## Co at the Σ13 (431)[-111] symmetric tilt grain boundary in fcc Cu, substituting on the most open Cu site, one solute atom per 0.98 nm²
r2SCAN results
remark: this method missed its lab check
solute segregation energy, referenced to a substitutional site in bulk Cu (negative values favour segregation): 0.01 eV